DFT results

formula, system, functional, closest C-Si approach [Å], closest C-Co approach [Å], Bader-analysis charge state of the carbon solute (negative = electrons gained) [e], "increase in normal expansion over the pure, solute-free grain boundary [Å]"
interstitial C at the Σ3 (112)[1-10] symmetric tilt grain boundary in fluorite CoSi2, 0.96 solute atoms per nm², r2SCAN, 1.84, 1.91, -2.68, 0.01